Computed values

Sc₅Pt₄Ga (P4/mmm) was studied in HSE06 hybrid DFT (remark: doubtful: it includes the strain energy of another functional's geometry), where its formation enthalpy equals -1.2 eV/atom.
Within SCAN, HfMoSiC₃ (P3m1) (remark: doubtful: it includes the strain energy of another functional's geometry) is found to have a formation enthalpy of 0.0 eV/atom.
Ti₃Si (Fm-3m) was studied in GGA-PBEsol, where its formation enthalpy equals -0.4 eV/atom.
Within PET-OMAD-S (machine-learned potential), Hf₄NbN₄ (I4/m) is found to have a formation enthalpy of -1.7 eV/atom.
Within GGA-PBEsol, TaV₂Nb₂Si₁₀ (I4/mmm) is found to have a formation enthalpy of -0.5 eV/atom.
NaAg2AlF6 (Fm-3m) was studied in r2SCAN meta-GGA, where its formation enthalpy equals -2.6 eV/atom.
Experimentally, GaAs (F-43m) has a formation enthalpy of -0.368 eV/atom (298 K). Within GGA-PBEsol, rock-salt gallium arsenide is found to have a formation enthalpy of 0.0 eV/atom.
Within HSE06 hybrid DFT, ordered Hg₀.₂₅Zn₀.₇₅S₀.₅Se₀.₅ (Pmm2) is found to have a formation enthalpy of -0.7 eV/atom.